Task: estimate the HSE06-D3(BJ)//r²SCAN+rVV10 result for the reaction H2O(g) + Cl* → OH* + HCl(g) (exchange with a surface group; the molecule's H atom bonds to the surface group's Cl atom, and the rest of the molecule stays on the surface) at a surface Ga atom on otherwise hydrogen-covered GaN(0001) surface (H on 3 of every 4 surface atoms, including a neighbouring Ga, 1.05 nm² slab cell) (remark: not checked against measurements; no saddle was found).
Answer: Ea (relative to the adsorbed state) 2.52 eV

Task: estimate the rev-vdW-DF2 result for the reaction AlH(hfac)* → AlH* + hfac* on Al/Cu-terminated θ-CuAl2(101) (hfac: hexafluoroacetylacetonate) (remark: the saddle has no imaginary mode on a rigid slab).
Answer: Al-O separation at the saddle point for the dissociating bond 2.72 Å, total net Bader charge of the adsorbed species in the TS geometry -1.74 e and zero-point vibrational energy correction to the forward reaction barrier -0.07 eV

Task: estimate the RPBE ΔSCF on r²SCAN+rVV10 geometries result for a surface W atom (bonded to H and 10 W; level with the adsorbate-free surface's top heavy atom) beside intact adsorbed ZrCp(NMe2)3 on bare W(110) (coverage 0.88 per nm²) (remark: its lab check passed, but had no case like this; partly dissociated, with a bond stretched by over 18%).
Answer: W 4f7/2 core-level binding energy relative to EF (calibrated against one experimental peak) 31.15 eV and ΔEB(W 4f7/2) relative to the substrate line -0.24 eV

Task: estimate the RPBE-D3(0) on r²SCAN+rVV10 geometries result for one He atom on free-standing monolayer 1H-MoS2 with a vacancy of one Mo and all its six S neighbours (at the transition state for passing through).
Answer: total spin magnetic moment 6 μB

Q: What does harmonic transition-state theory on optB88-vdW//rev-vdW-DF2 give for the elementary step SiBr3N(CH3)2* → N(CH3)2* + SiBr3* over Mo/Si-terminated MoSi2(110) (tetragonal phase) (remark: the same calculation in rev-vdW-DF2 missed its lab check on barriers; an adsorbate has partly split; only an estimate, as no saddle converged)?
A: The base-10 logarithm of the forward reaction rate constant in s⁻¹ at 200 °C is 2.9, the base-10 logarithm of the forward reaction rate constant in s⁻¹ at 300 °C is 4.7 and the base-10 logarithm of the forward reaction rate constant in s⁻¹ at 400 °C is 5.9.

Task: estimate the PBEsol on HSE06 geometries result for Ga on Si's site next to Pt on Si's site in diamond cubic Si [Fd-3m] (charge 0, spin 1/2, about Cs symmetry, nucleus: Si with 4 Si at 2.35 to 2.36 Å, 5.99 Å from the atom with the most spin, mean of 2 alike).
Answer: spin density integrated over the atom's Voronoi cell 0.019 electrons

Q: What does r²SCAN+rVV10 give for monoclinic (P21/c) HfO2 with Ba on 6.25% of the cation sites and Ta on 12.5% of the cation sites (stress-free, one quasi-random Hf26Ta4Ba2O64 cell)?
A: The effective coordination number (ECN) of Ta is 6.0, the average bond length lav of Ta is 2.012 Å, the effective coordination number (ECN) of Hf is 6.3, the average bond length lav of Hf is 2.116 Å, the effective coordination number (ECN) of Ba is 7.1 and the average bond length lav of Ba is 2.518 Å.

Task: estimate the r²SCAN + harmonic transition-state theory result for an O vacancy near the interface of HfO2 on GaN(0001) (0.8 Å into the amorphous HfO2 from interface 1, the Ga face, (0001), of GaN against HfO2, total charge +1, reaction: H in the O vacancy → the vacancy + H on a nearby anion) (remark: one path at one site in one model; the products have a lower arrangement; only H's modes are counted; no tunnelling; not checked against measurements).
Answer: hydrogen/deuterium rate ratio of the back reaction at 125 °C 4.2 and hydrogen/deuterium rate ratio of the back reaction at 400 °C 2.5

Task: estimate the HSE06-D3(BJ)//r²SCAN+rVV10 result for the reaction O-H* + O-Al(OH)2* → (O)2Al(OH)* + H2O (condensation; following O-H* + AlMe3 → O-AlMe2* + CH4 and then O-AlMe2* + H2O → O-AlMe(OH)* + CH4 and then O-AlMe(OH)* + H2O → O-Al(OH)2* + CH4; the grafted Al is bonded to one O and one OH of the surface) on hydroxylated α-Al2O3(0001), with 15.3 bridging OH per nm² (slab area 1.37 nm² per cell).
Answer: calculated thin-slab band gap including surface states before the reaction 5.74 eV, E_HOMO − E_vac of the slab before the reaction step -6.51 eV, E_LUMO of the slab vs. vacuum (before the step) -0.77 eV, calculated band gap Eg of the thin slab with surface states at the transition-state geometry 5.87 eV, calculated gap between the highest occupied and lowest unoccupied levels of the reacted thin slab (surface states included, any gaseous product removed) 5.82 eV and post-reaction HOMO level of the slab relative to E_vac (any gaseous by-product removed) -6.71 eV

Task: estimate the r²SCAN result for a near-interface Si dangling bond (three N neighbours) with an extra H, Si3N4 on polar-face Al0.25Ga0.75N (depth 1.0 Å in a-Si3N4 from interface 2 with the N face (000-1) of Al0.25Ga0.75N) (remark: one site in one model; a lower structure may be missing; not checked against measurements).
Answer: binding energy relative to an isolated H atom with the Fermi level at midgap of Al0.25Ga0.75N (positive = bound) 2.86 eV and BE w.r.t. free H atom (positive = bound, EF at Al0.25Ga0.75N CB edge) 3.95 eV

Task: estimate the HSE06 result for Ir on Sn's site in rutile SnO2 [P42/mnm] (charge +1, spin 1, about D2h symmetry).
Answer: total iridium spin population 1.22 electrons, total oxygen spin population 0.78 electrons and total tin spin population 0.00 electrons

Q: What does rev-vdW-DF2 give for interstitial phosphorus in the subsurface region of stepped Rh(211) (P: 1.4 at./nm², strongest-binding site 2.15–4.3 Å deep) (remark: a host atom moved far off its site; metastable, as a structure with a displaced host atom lies lower)?
A: The maximum displacement of the host atoms is 1.49 Å and the host deformation energy is 3.16 eV.